{"compound": "ML NbOI2 (NbOI2 structure)", "system": "at -2% biaxial strain, in a form with no polar shift, on the polar form's lattice", "method": "LDA", "remark": "not checked against measurements; it has no polar well", "E_tot − E_tot(polar) [meV per 8-atom cell]": 0.0}
{"compound": "NbOI2-type NbOBr2 monolayer", "system": "at -2% strain along the halogen-bridged axis with the other axis held, in a form with no polar shift, on the polar form's lattice", "method": "PBEsol", "remark": "not checked against measurements", "E_tot − E_tot(polar) [meV per 8-atom cell]": 21.04}